Simulation summary

Calculations on monoclinic PtCoMn4 [P2_1/m] with PET-OMat-S (machine-learned potential) yield an enthalpy of formation of -0.05 eV/atom.
With PET-OMat-S (machine-learned potential), we obtain for orthorhombic Ti3ZnAl [Cmcm] an enthalpy of formation of -0.26 eV/atom.
With GGA-PBEsol, we obtain for monoclinic MnAgIn2SeS3 [Cm] an enthalpy of formation of -0.38 eV/atom.
With GGA-PBEsol, we obtain for tetragonal AgSb3Te4 [I4/mmm] an enthalpy of formation of -0.03 eV/atom.
With HSE, we obtain for tetragonal Al2GeS [I-42d] (remark: doubtful: it includes the strain energy of another functional's geometry) an enthalpy of formation of -0.48 eV/atom.
Calculations on trigonal PbBi2O6 [P-31m] with HSE yield an enthalpy of formation of -0.85 eV/atom.
Calculations on orthorhombic CaAuIn2 [Cmcm] with HSE (remark: doubtful: it includes the strain energy of another functional's geometry) yield an enthalpy of formation of -0.58 eV/atom.
Calculations on tetragonal YMnNiGe2 [I-4m2] with HSE (remark: doubtful: it includes the strain energy of another functional's geometry) yield an enthalpy of formation of -0.65 eV/atom.